Calculated properties

r²SCAN predicts that ZnPt2ScLa (space group I-4m2) has a cell volume per atom of 20.8 Å³ per atom. r2SCAN+rVV10 gives SnZnBaS4 (space group Fdd2) an avg. Bader charge (Ba) of 1.54 e, an avg. Bader charge (Zn) of 0.95 e, an avg. Bader charge (Sn) of 1.59 e and an avg. Bader charge (S) of -1.02 e. r²SCAN gives InRu5Sc2Si2 (space group P4/mbm) an avg. Bader charge (Sc) of 1.65 e, an avg. Bader charge (Ru) of -1.04 e, an avg. Bader charge (In) of 0.36 e and an avg. Bader charge (Si) of 0.77 e. r²SCAN gives Zn4Cu3Pd (space group I4/mmm) a compression modulus of 140 GPa.